Relaxed structures from a DFT study of a free-standing (011) film of 8 cation layers cut from monoclinic (P21/c) HfO2; with 1 NH3 taken up on each face per 37 Å² cell

They can include metastable forms, forms that only their symmetry keeps from distorting, and reference structures, such as a clean host or a free molecule. Many lattices were held, and may come from another functional. Learned potentials proposed many of the starting structures, and made any amorphous part.

A film (6 H, 16 Hf, 2 N and 32 O atoms), relaxed in r2SCAN+rVV10:
56
Lattice="5.0868 0 0 0.8486 7.3276 0 0 0 32.1" pbc="T T F"
H 2.258 4.438 6.997
O 2.602 4.405 7.886
H 4.121 6.585 8.563
H 4.028 0.703 8.719
N 3.35 0.082 9.151
O 0.726 2.795 9.709
Hf 2.175 4.349 9.786
O 1.599 6.424 9.866
Hf 1.713 1.009 10.147
O 3.061 2.537 10.462
O 3.945 4.925 10.612
Hf 5.116 6.475 11.212
Hf 4.681 3.108 11.516
O 0.146 1.062 11.59
O 1.125 4.602 11.672
O 2.555 0.201 11.827
O 3.478 3.659 13.103
O 5.71 6.483 13.286
Hf 1.33 0.65 13.425
O 0.719 2.693 13.449
Hf 1.765 4.616 13.704
O 2.945 6.184 14.243
O 3.047 1.218 14.386
Hf 4.223 2.785 14.907
O 5.287 4.708 15.188
Hf 4.65 6.74 15.23
O 0.277 0.889 15.335
O 2.525 3.765 15.498
O 3.455 7.252 16.796
O 4.852 2.801 16.958
Hf 1.329 4.277 17.065
O 5.781 6.312 17.117
Hf 0.911 0.91 17.388
O 2.093 2.476 17.884
O 3.02 4.838 18.082
Hf 4.213 6.403 18.592
O 4.421 0.998 18.848
Hf 3.797 3.03 18.873
O 5.353 4.514 19.01
O 1.68 0.082 19.193
O 2.553 3.411 20.471
O 4.862 6.402 20.612
O 4.958 2.617 20.73
Hf 0.451 0.572 20.783
Hf 0.869 4.525 21.078
O 2.073 6.078 21.563
O 2.031 1.139 21.923
Hf 3.418 2.678 22.165
O 4.413 4.584 22.439
Hf 3.784 6.651 22.498
O 4.382 0.856 22.591
O 1.826 3.7 23.002
H 2.011 4.486 23.551
N 3.145 6.284 24.431
H 2.513 6.894 24.937
H 3.595 5.674 25.103
